We ran PBEsol on ordered Zr<sub>3</sub>NiSi<sub>2.5</sub>Ge<sub>0.5</sub> (space group P1, triclinic) (middle dopant–dopant configuration) (remark: doubtful: the reference from which the result counts may be unsound) and found that its interaction energy of the pair (negative for attraction) is 0.118 eV.

We ran SevenNet-l3i5 (machine-learned potential) on RuNi2Cu2Al5 (space group Amm2) and found that its shear modulus (Hill average) is 37.33 GPa, its Young's modulus (Hill average) is 103.7 GPa, its Poisson's ratio (Hill average) is 0.388, its longitudinal speed of sound in a polycrystal is 5.726 km/s, its transverse speed of sound in a polycrystal is 2.446 km/s and its elastic Debye temperature is 352.0 K.

We ran LDA on Sb<sub>S</sub> (site 1 of 6) in Na<sub>2</sub>In<sub>2</sub>SiS<sub>6</sub> (space group Cc, monoclinic) (1 out of 24) (remark: doubtful: it includes the strain energy of another functional's geometry) and found that its substitution energy is 2.7 eV.

When the (100) surface of LaOsGe3 (space group I4mm) (4.4 Å film) is calculated with rMS-RPBEl, the work function is 4.0 eV.

We ran PBEsol+DMFT on In<sub>Ru</sub> in B2 RuAl (1 out of 16) and found that its largest lasting moment of a d shell in the paramagnet is 0.111 μB and its largest instantaneous moment of a d shell is 1.396 μB.

We ran HSE06 on the (101) facet of Mn<sub>3</sub>Co<sub>7</sub> (space group P4/mmm, tetragonal) (film thickness 9.6 Å) (remark: not the ground state; doubtful) and found that its net moment is 2.5 μB/atom.

When the (100) facet of LaBiO<sub>3</sub> (space group Pnma, orthorhombic) (film thickness 12.9 Å) is calculated with r²SCAN, the ionization energy is 5.5 eV.

When the (101) facet of Ag<sub>4</sub>Cu (space group P4/nmm, tetragonal) (film thickness 11.3 Å) is calculated with AM05, the work function is 4.1 eV.

When the (001) facet of ordered Sn<sub>0.5</sub>Ge<sub>0.25</sub>Si<sub>0.25</sub> (space group P2<sub>1</sub>/m, monoclinic) (H-passivated thin film, t = 20.9 Å) is calculated with TASK, the electron affinity is 3.7 eV.

When Mn substituting for Si in B20 CoSi (space group P213) (1 in 16) is calculated with r2SCAN+rVV10, the substitution energy is 1.1 eV.

When the (110) surface of TiRuFeAl (space group F-43m) (6.3 Å film) is calculated with PBEsol, the surface energy is 2.6 J/m2.

We ran LDA on AlTaSe<sub>2</sub>S<sub>2</sub> (space group P-1, triclinic) and found that its calculated band gap is 0.0 eV.